r²SCAN with the coupling to phonons gives NbRh7 (Fm-3m) a Sommerfeld coefficient γ in r2SCAN, with any correction for spin-orbit coupling of 23.65 mJ/(mol K²).

r²SCAN with the coupling to phonons gives Y2ZrN3 (No. 12) (spin-orbit: if heavy) a Sommerfeld coefficient γ in r2SCAN, with any correction for spin-orbit coupling of 3.63 mJ/(mol K²).

Eliashberg theory (on r²SCAN's linear response, with PBEsol's spin-orbit correction) predicts that SrIrBe (P4/nmm) has a Sommerfeld coefficient γ in r2SCAN, with any correction for spin-orbit coupling of 3.84 mJ/(mol K²), a superconducting temperature by anisotropic Eliashberg theory in r2SCAN, with any correction for spin-orbit coupling of 0.0 K, an electron-phonon coupling λ of 0.21, a superconducting temperature by isotropic Eliashberg theory of 0.0 K, a product of λ and the phonons' mean square energy in r2SCAN, with any correction for spin-orbit coupling of 153 meV² and a logarithmic mean energy of the phonons that couple in r2SCAN, with any correction for spin-orbit coupling of 14.2 meV.

r²SCAN with the coupling to phonons predicts that BaRh2Zn3 (No. 191) (spin-orbit: if heavy) has a Sommerfeld coefficient γ in r2SCAN, with any correction for spin-orbit coupling of 4.03 mJ/(mol K²).

r²SCAN with the coupling to phonons predicts that Ca3Cu4Zn4 (Immm) (spin-orbit: if heavy) has a Sommerfeld coefficient γ in r2SCAN, with any correction for spin-orbit coupling of 13.45 mJ/(mol K²).

r²SCAN with the coupling to phonons gives Ti3C2N (No. 164) (spin-orbit: if heavy) a Sommerfeld coefficient γ in r2SCAN, with any correction for spin-orbit coupling of 4.03 mJ/(mol K²).

Eliashberg theory (on r²SCAN's linear response, with PBEsol's spin-orbit correction) gives Y3PtAl3Ge2 (No. 189) a Sommerfeld coefficient γ in r2SCAN, with any correction for spin-orbit coupling of 15.45 mJ/(mol K²), a superconducting temperature by anisotropic Eliashberg theory in r2SCAN, with any correction for spin-orbit coupling of 5.3 K, an electron-phonon coupling λ of 0.69, a superconducting temperature by isotropic Eliashberg theory of 4.2 K, a spread of the superconducting gap over the Fermi surface in r2SCAN, with any correction for spin-orbit coupling of 81 % and a London penetration depth without defects in r2SCAN, with any correction for spin-orbit coupling of 82 nm.

Eliashberg theory (on r²SCAN's linear response, with PBEsol's spin-orbit correction) gives YThN2 (No. 123) a Sommerfeld coefficient γ in r2SCAN, with any correction for spin-orbit coupling of 3.31 mJ/(mol K²), a superconducting temperature by anisotropic Eliashberg theory in r2SCAN, with any correction for spin-orbit coupling of 0.3 K, an electron-phonon coupling λ of 0.36, a superconducting temperature by isotropic Eliashberg theory of 0.2 K, a London penetration depth without defects in r2SCAN, with any correction for spin-orbit coupling of 42 nm and a coherence length without defects in r2SCAN, with any correction for spin-orbit coupling of 3525 nm.